| formula | symmetry | method | remark | E_f [eV/atom] | experiment |
|---|---|---|---|---|---|
| NbPt2 | I4/mmm | HSE06 | doubtful: it includes the strain energy of another functional's geometry | -0.86 | - |
| CsVAs2 | Fd-3m | PBEsol | - | -0.23 | - |
| MgSc3Mn2 | P4/mmm | PET-OMat-S (machine-learned potential) | - | 0.00 | - |
| NaIF | I4/mmm | r²SCAN | - | -1.78 | - |
| Ta2C | P-31m | LDA | doubtful: it includes the strain energy of another functional's geometry | -0.59 | Ta2C (hexagonal): formation enthalpy = -202.9 kJ/mol (298 K) |
| Ga2AlB2N5 | R3m | HSE06 | - | -0.66 | - |
| Ru6ZnSi | P4/mmm | PBEsol | - | 0.02 | - |
| Pb3SnO6 | R-3 | MACE-MPA-0 (machine-learned potential) | - | -1.30 | - |
| Ni5InP | P4/mmm | vdW-DF2 | - | -0.20 | - |
| Ba2SrCaSb2 | P-4m2 | r²SCAN+SOC | - | -0.99 | - |
| Li2Be2PBi | P4mm | PBEsol | - | -0.26 | - |
| La2Sc3In2N7 | R3m | MACE-MPA-0 (machine-learned potential) | - | -1.07 | - |
| HfRu2In | P4/mmm | LDA | - | -0.43 | - |
| Ba2SrZn2 | P-3m1 | HSE06 | - | -0.07 | - |
| NiAg3In2 | P2/m | SOGGA11 | - | -0.02 | - |
| SnGe2Si5 | Pmm2 | r²SCAN+SOC | - | 0.08 | - |
| Pt2Zn2Ga | P-3m1 | HSE06 | doubtful: it includes the strain energy of another functional's geometry | -0.60 | - |
| NaLiZrF6 | P312 | WC | - | -3.45 | - |
| LaPt4Al3 | R-3m | optB88-vdW | - | -1.12 | - |
| kesterite CdAg2SnS4 | - | PBEsol | - | -0.36 | CdAg2SnS4 (phase not stated): formation enthalpy = -383.3 kJ/mol (298 K) |
| Ba2Cu3P | Pmm2 | LDA | doubtful: it includes the strain energy of another functional's geometry | -0.30 | - |
| Co2In2Ge | P-3m1 | RPA@r²SCAN | - | -0.02 | - |
| InGaAl2AsPSb2 | P1 | HSE06 | - | -0.34 | - |
| Y2GaAlC | P4/mmm | r²SCAN | - | -0.58 | - |